crystal	symmetry	system	theory	remark	result
aqueous cleavage of the Ge-Ge bond of Ge(OH)3-GeH3 (a cluster model of germanium) by acid hydrolysis with H3O⁺	-	3 further explicit waters, etchant at 1 mol/L, associative path	r2SCAN-D4/SMD//B3LYP-D4	this method missed its lab check; in ωB97M-V/SMD it lies below a neighboring minimum, so is no barrier from that side; probably too high, as the hydronium must stay beside the bond	Gibbs free energy of TS3 (2 H transfers) relative to the separated reactants at 25 °C 169.6 kJ mol⁻¹
amorphous Ga-Zn oxide (Ga:Zn = 1:1)	-	O atom (neighbours Ga at 1.87 Å (which has 4 O), Zn at 1.97 Å (4 O), Zn at 2.05 Å (4 O), Zn at 2.07 Å (4 O)), defect-free, quenched sample 7, 1 eV broadening, energy scale calibrated to ZnO's measured peak	LAK with a full core hole on r2SCAN geometries	such values missed their lab check; a learned potential made the glass	leading-edge position of the O K-edge XAS at σ_abs = 0.25 Mb 532.73 eV; center of gravity of the O K-edge absorption from 528 to 548 eV 538.41 eV; X-ray energy at which the O K-edge absorption has its only peak 536.7 eV
zircon-type ZrSiO4	-	F_O-V_Si, charge 0, spin 1/2, about Cs symmetry, nucleus: Zr with 8 O at 2.14 to 2.20 Å, 2.16 Å from the atom with the most spin	HSE	the isotropic part is numerically unsure by about 3 MHz; the isotropic part lacks core polarization	⁹¹Zr principal hyperfine coupling constant of smallest magnitude 3.27 MHz; ⁹¹Zr hyperfine interaction tensor eigenvalue of second-largest magnitude 4.42 MHz; largest-magnitude principal value of the ⁹¹Zr hyperfine tensor 4.62 MHz
bare Ge(100) in the p(2×2) buckled-dimer reconstruction	-	surface Ge atom (bonded to 3 Ge, and to Cl of the adsorbate; 0.5 Å below the adsorbate-free surface's top heavy atom) beside reacted Si2Cl6 (split into Cl5Si2 (on Ge) and Cl (on Ge)), coverage 0.78 per nm²	PBEsol ΔSCF on r2SCAN+rVV10 geometries	its lab check passed, but had no case like this; a 3p hole stands in for the 3d one; other products may be lower	binding energy E_b of the germanium 3d5/2 level with respect to the vacuum level of the surface without adsorbates (calibrated to one measured line) 34.28 eV; Ge 3d5/2 CLS relative to the substrate component 0.46 eV
bare β-Ga2O3(010)	-	ordered monolayer of the sulfonic acid C10H5F17O3S (R-SO3H → RSO3* + H*, R = 1H,1H,2H,2H-perfluorodecyl, H* on a surface anion), 2.91 molecules per nm², 2 per cell	optB88-vdW on rev-vdW-DF2 geometries	not checked against measurements; the uncoated surface has a lower, rebuilt form	grafting energy per molecule from the vapour onto the ungrafted surface (favourable when negative) -4.07 eV
monoclinic HfO2	P21/c	Al on Hf's site next to W on Hf's site, charge -2, spin 3/2, about C1 symmetry, nucleus: O with 3 Hf at 2.07 to 2.12 Å, 2.8 Å from the atom with the most spin	HSE	-	smallest-magnitude principal value of the ¹⁷O hyperfine tensor -9.73 MHz; ¹⁷O principal hyperfine coupling constant (middle by magnitude) -9.94 MHz; ¹⁷O principal hyperfine coupling constant (largest in magnitude) -14.7 MHz; core contribution to the ¹⁷O Fermi contact term 1.07 MHz
amorphous InGaZnO4 cooled from the melt at 3 K/ps	-	Ga atom (bonded to 4 O at 1.81 to 1.96 Å), defect-free, quenched sample 6	LAK on r2SCAN geometries	such values missed their lab check; a learned potential made the glass	⁷¹Ga QCC (C_Q) -26.0 MHz
wurtzite InN	P63mc	Au_In center	DD-RSH-CAM	this method missed its lab check	most positive thermodynamically stable charge state 2 e; lowest stable charge state 0.00 e
α-quartz SiO2(0001) surface with a coverage of 9.7 F per nm²	-	etch step (*O)2SiF2 + Cl(g) → (*O)SiClF2 + *O• (Cl• breaking the Si-O back bond, from the Si side), 1.44 nm² cell	transition-state theory on rev-vdW-DF2//r2SCAN+rVV10	r2SCAN+rVV10 missed its lab check on barriers; semilocal DFT tends to lower or remove radicals' barriers; without the halogen atom's spin-orbit coupling	log10 of the rate per vacant site in s⁻¹ for barrier crossing from the gas phase, 1 Torr and 25 °C -13.6; log10 of the rate per vacant site in s⁻¹ for barrier crossing from the gas phase, 1 Torr and 250 °C -5.8; log10 of the rate per vacant site in s⁻¹ for barrier crossing from the gas phase, 1 Torr and 600 °C -1.6
gaseous TiCl3(OH)	-	name: trichloro(hydroxo)titanium	G0W0@ωB97X-D3(BJ)//ωB97X-D3(BJ)	not checked against measurements	E_B of occupied level 1 (numbered from the HOMO, degenerate levels grouped) 11.7 eV; E_B of occupied level 2 (numbered from the HOMO, degenerate levels grouped) 11.9 eV; E_B of occupied level 3 (numbered from the HOMO, degenerate levels grouped) 12.7 eV; E_B of occupied level 4 (numbered from the HOMO, degenerate levels grouped) 12.8 eV; E_B of occupied level 5 (numbered from the HOMO, degenerate levels grouped) 13.2 eV; E_B of occupied level 6 (numbered from the HOMO, degenerate levels grouped) 13.7 eV
monoclinic (P21/c) Hf0.25Zr0.75O2 with Ga on 12.5% of the cation sites and compensating vacancies on 3.12% of the O sites	-	stress-free, one quasi-random Zr21Hf7Ga4O62 cell	DFT-LDA	-	mean static dielectric constant at fixed strain 18.2; ε_min^S (static, smallest principal value) 15.9; ε_2^S (static, ε_1^S ≤ ε_2^S ≤ ε_3^S, principal values) 18.5; greatest principal value of the static relative permittivity tensor at zero strain change 20.3
bare α-Al2O3(1-102)	-	etch step *AlCl + HCl(g) → *AlCl-Cl + H (on 1 O) (HCl splitting its H-Cl bond; once the site has reacted with 1 HCl), 1.22 nm² cell	r2SCAN+rVV10	-	E_HOMO (slab, before reaction, vs. vacuum) -6.97 eV; slab conduction band minimum (CBM) including surface states, relative to vacuum, before reaction -2.26 eV
bare Si(100)-p(2×2) surface with asymmetric dimers	-	one impact of a neutral 25 eV Kr atom, incident along the normal, aimed at a point 0.1 Å from the highest Si atom, on a line that passes 0.10 Å from Si at the top and 1.82 Å from Si 1.4 Å below the top, slab at 0 K, depths below the host's highest atom, negative above it	r2SCAN molecular dynamics	one trajectory, not a mean	potential energy gained by the system at time 69.8 fs 10.99 eV; potential energy gained by the system at time 121.3 fs 17.05 eV; potential energy gained by the system at time 205.3 fs 14.35 eV; potential energy gained by the system at time 304.3 fs 12.09 eV; potential energy gained by the system at time 358.3 fs 10.96 eV; potential energy gained by the system at time 400.3 fs 11.51 eV
gaseous SbOCl	-	name: chlorooxoantimony	binary-encounter-Bethe (BEB) theory on G0W0 levels//ωB97X-D3(BJ)	not checked against measurements	Maxwellian electron-impact ionization rate coefficient at T_e = 2 eV 2.2e-16 m³/s; Maxwellian electron-impact ionization rate coefficient at T_e = 3 eV 1.9e-15 m³/s; Maxwellian electron-impact ionization rate coefficient at T_e = 5 eV 1.3e-14 m³/s; Maxwellian electron-impact ionization rate coefficient at T_e = 10 eV 6.8e-14 m³/s
vapor-phase protonolysis of Rh(Me-amd)(CO)2 with HBr, releasing N,N'-dimethylacetamidine (HMe-amd) and leaving RhBr(CO)2	-	HMe-amd: N,N'-dimethylacetamidine, Me-amd: N,N'-dimethylacetamidinate	PW6B95-D3(BJ)//ωB97X-D3(BJ)	the same calculation in ωB97M-V missed its lab check on transition metals' reaction enthalpies	ΔH of reaction at 298 K 23.0 kJ mol⁻¹
amorphous In-Zn oxide (In:Zn = 2:1)	-	In atom (neighbours O at 2.03, 2.06, 2.12 and 2.14 Å; nearest metal Zn at 3.16 Å), defect-free, quenched sample 5	HSE06 ΔSCF on r2SCAN geometries	not checked against measurements; a learned potential made the glass	In 3d chemical shift in binding energy, referenced to the average of all In sites in the defect-free film 0.61 eV
Ta2AlC	P63/mmc	Pd_Ta center	optB86b-vdW on r2SCAN geometries	not checked against measurements	defect formation energy of dissolved Pd, chemical potentials fixed by bulk Pd and bulk Ta 1.85 eV
the gas-phase ligand exchange Ir(EtCp)(CO)2 + AlCl3 → IrCl(CO)2 + Al(EtCp)Cl2	-	-	ωB97X-D3(BJ)	-	ΔS_r(T = 298 K, P = 1 bar) 19.0 J/(mol K); ZPE contribution to the enthalpy of reaction -0.5 kJ mol⁻¹
amorphous Al2O3 on an amorphous InGaZnO4 substrate	-	added O atom (bonded to 2 Al at 1.75 to 1.85 Å and 1 In at 2.16 Å; 1.8 Å into the amorphous Al2O3 from the interface) at interstitial O (charge -2; 1.8 Å into the amorphous Al2O3 from the interface) in a stack	r2SCAN ΔSCF on HSE06 geometries	atoms' shifts narrowly missed their lab check; one small model of the interface; includes a wider rearrangement of the stack; atoms move off their sites	core-level shift (CLS) of O 1s from its mean binding energy inside the pristine (defect-free) amorphous Al2O3 -1.02 eV
subsurface interstitial Si under the Al-terminated Al3Ti(110) surface	-	1.4 Si atoms/nm², most stable site 2.15 to 5 Å deep	rev-vdW-DF2	this method missed its lab check on pure metals; metastable, as a structure with a displaced host atom lies over 1 eV lower; reference state: metastable, as a structure with a displaced host atom lies lower	energy relative to the Si adatom 1.39 eV
aqueous [Ge(C2H3NO2)(OH)3]⁻	-	trigonal bipyramidal, singlet, ligand bound by 1 O on N and 1 carbonyl O; ligand, in any protonation state: acetohydroxamate	B3LYP-D4/C-PCM with no outer waters	-	length of the O–H bond to the most positive H atom 0.970 angstrom; ZPE 254.0 kJ mol⁻¹; co-ordination number of the germanium centre 5
GeSe2 with an amorphous structure	-	one Kr atom, at one cell's lowest site, centred 1.89 Å from the nearest atom of the undisturbed glass, closest contact Kr to Se 3.53 Å	r2SCAN on r2SCAN+rVV10 geometries	not checked against measurements; a learned potential made the glass; counted from a lower form of the glass	solution energy (relative to the free gas, negative if bound) 0.08 eV
amorphous In-Ga-Zn-O (In:Ga:Zn = 2:3:1)	-	O atom (bonded to 2 In and 1 Ga; 2.99 Å from the defect) at an O vacancy holding one H (charge +1; as H on metal; the missing O was bonded to 2 In and 1 Ga; nearest metals Ga at 1.9 Å, In at 1.9 Å, In at 2.5 Å, Ga at 2.9 Å and Zn at 3.0 Å)	r²SCAN	not checked against measurements; a learned potential made the glass; without the cell's charged background, about 0.2 eV higher per unit of positive charge; with the core hole its sign may differ	ΔE_B(O 1s, initial state) with respect to the pristine-film O average -0.28 eV; initial-state oxygen 1s core-electron binding energy minus that of the same atom without the defect -0.02 eV
HfZrO4	Pc	F_O-Ti_Hf, polar orthorhombic phase, Hf and Zr in alternate (001) planes, charge 0, spin 1/2, on the O site with 2 Hf and 1 Zr at a mean 2.11 Å, about C1 symmetry, nucleus: Ti with 6 O at 2.02 to 2.43 Å and 1 F at 2.15 Å, part of the defect and with the most spin	r2SCAN on HSE06 geometries	transition-metal guests' couplings missed their lab check; much of the isotropic part may be the PAW potential's error; the orbital term is left out, and may be large; in a test radical the isotropic part was over 25% off the all-electron value	isotropic hyperfine parameter a for ⁴⁷Ti 26.3 MHz